DFT results

Crystal, System, Theory, Ce–O(carboxyl) distance [Å], "r(Ce–OH), ligand alcohol [Å]", d_min(Ce–OH2) [Å], Maximum Ce–O distance to coordinated water [Å]
aqueous [Ce(C3H5O3)(H2O)7]²⁺, "tricapped trigonal prismatic, doublet, ligand bound by 1 alcohol OH and 1 carboxyl O, protonated at coordinated alcohol O; ligand, in any protonation state: L-lactate", B3LYP-D4/C-PCM with no outer waters, 2.449, 2.541, 2.599, 2.649